1. KAuO2 (space group C2/m): HSE06 calculated direct band gap 3.594 eV, median of the optical transition energies 8.047 eV
2. GaAsO3 (space group R3m): MACE-MPA-0 (machine-learned potential) elastic constant C11 191.2 GPa, elastic constant C12 105.5 GPa, elastic constant C13 18.85 GPa, elastic constant C33 103.7 GPa, elastic constant C44 2.57 GPa
3. Al8CuIr3 (space group P422): PBEsol calculated band-gap energy 0.00 eV
4. Ru7Ir (space group P-6m2): PET-OMAD-S (machine-learned potential) volume 13.4 Å^3/atom